Simulation summary

r2SCAN meta-GGA run on Ce-substituted In2O3 (Ia-3, 6.25% of the In sublattice, dopant concentration 1.9×10²¹ cm⁻³), periodic array of neutral dopants, site beside 6 O, at the undoped r2SCAN lattice, site symmetry 2 (remark: not checked against measurements; another form is close in energy, and other methods may prefer it) finished: mean nearest-neighbour distance of cerium = 2.302 Å, smallest first-neighbour distance around cerium = 2.232 Å, longest Ce nearest-neighbor bond length = 2.359 Å, displacement Δr of Ce relative to the host lattice site = 0.02 Å, total spin moment per impurity = 0.67 μ_B, avg. NN bond length of the replaced host atom (undoped) = 2.189 Å